Computed values

Q: What does PBE give for PbSnSTe in R3m?
A: The lowest optical phonon at the zone centre (negative if imaginary) is 25.54 cm⁻¹.

Task: estimate the PBE result for a neutral vacancy on the Si sublattice (next to 3 Co, 4 Ir and 6 Si) in IrCoSi2 in P2_1 (32-atom supercell) (remark: doubtful: the moment doesn't fit the electron count, so bands are partly filled on this k-mesh).
Answer: net spin moment of the cell 3.761 μB and largest spin moment on one atom 0.611 μB